Calculated properties

formula & symmetry & functional & average volume per atom [Å^3/atom] \\
\hline
thallium silver actinium bromide (TlAgAcBr$_{5}$) & C2/c & r²SCAN+rVV10 & 35.6 \\